amorphous GaZnO_x (Ga/Zn = 1/1), O atom (bonded to 4 Zn; 2.67 Å from the defect) at interstitial H (charge -1; as H on metal; nearest metals Ga at 1.5 Å, Zn at 2.1 Å, Ga at 2.7 Å, Zn at 2.9 Å and Ga at 3.1 Å) by LAK on r²SCAN geometries (remark: such values missed their lab check; a learned potential made the glass; usually not the lowest form at this charge; includes a lasting rearrangement of the glass) => ¹⁷O NMR quadrupolar coupling parameter C_Q 3.21 MHz
β-Ga2O3 (C2/m, monoclinic), (Mg_Ga + N_O) complex, charge +3, spin 1/2, on the O site with 3 Ga at a mean 1.91 Å and the Ga site with 6 O at a mean 2.00 Å, about C1 symmetry, nucleus: Ga with 4 O at 1.77 to 1.98 Å, 2.58 Å from the atom with the most spin by HSE06 (remark: the isotropic part lacks core polarization) => ⁶⁹Ga A-tensor eigenvalue of least magnitude 67.4 MHz, middle principal value of A(⁶⁹Ga) by magnitude 70.3 MHz, ⁶⁹Ga principal hyperfine coupling constant (largest in magnitude) 89.9 MHz
adsorbate-free Cu (111) facet, C atom (bonded to H, 2 C and Sc; one of 10 alike) of intact adsorbed ScCp3, areal coverage of 1.14 per square nanometer by r²SCAN on r²SCAN+rVV10 geometries (remark: partly dissociated, with a bond stretched by over 18%; a charge-transfer final state, so the main line may lie higher) => Bader charge on core-ionised C, counting the hole's positive charge -1.29 e, core-hole-induced increase in the adsorbate's Bader electron count (overestimates CT) 0.78
amorphous InGaO_x (In/Ga = 1/5), O atom (bonded to 1 In and 2 Ga; 3.60 Å from the defect) at interstitial H (charge -1; as H on metal; nearest metals In at 1.7 Å, Ga at 2.3 Å, Ga at 2.7 Å, Ga at 2.9 Å and Ga at 3.0 Å) by r2SCAN (remark: such values missed their lab check; a learned potential made the glass; usually not the lowest form at this charge; includes a lasting rearrangement of the glass) => ¹⁷O NMR quadrupolar coupling parameter C_Q 4.83 MHz, electric-field-gradient (EFG) asymmetry η 0.77
the aqueous cleavage of the Si-O bond of SiH(GeH3)2-OH (a cluster model of SiGe) by water (helped by H3PO4), 3 further explicit waters, etchant at 1 mol/L, associative path by r²SCAN-D4/SMD//B3LYP-D4 (remark: this method missed its lab check; in ωB97M-V/SMD it lies below a neighboring minimum, so is no barrier from that side) => ΔG_TS2 (Si-O breaking + H transfer, T = 25 °C, relative to the free reactants) 61.3 kJ/mol
corundum (Al2O3), (Ga_Al + V_Al) complex, charge -1, spin 1, about C1 symmetry, nucleus: Al with 6 O at 1.89 to 1.94 Å, part of the defect, 3.74 Å from the atom with the most spin by HSE06 (remark: the isotropic part lacks core polarization) => aluminum-27 A-tensor principal value closest to zero 0.23 MHz, ²⁷Al principal hyperfine constant A_ii (middle in magnitude) -0.55 MHz, largest-magnitude principal value of the ²⁷Al hyperfine tensor -0.68 MHz
amorphous In-Ga oxide (In:Ga = 1:2), O atom (bonded to 1 In and 2 Ga; 3.38 Å from the defect) at an O vacancy (charge 0; the missing O was bonded to 2 In and 1 Ga; nearest metals Ga at 1.4 Å, In at 2.1 Å, In at 2.5 Å, Ga at 2.9 Å and Ga at 3.3 Å) by LAK on r²SCAN geometries (remark: such values missed their lab check; a learned potential made the glass; the sign means little, as η is near 1) => ¹⁷O NMR quadrupolar coupling parameter C_Q 4.81 MHz
a W vacancy near the interface of amorphous HfO2 on monolayer WSe2, 3.2 Å into the monolayer WSe2 from interface 2, at a site bonded to 6 Se by HISS (remark: one site in one model; the carrier is trapped on other atoms nearby; not converged with the cell's size; a broken-symmetry spin state; the same calculation in HSE06 missed its lab check) => effective correlation energy U_eff at charge state -2 0.33 eV, effective correlation energy U_eff at charge state -3 0.41 eV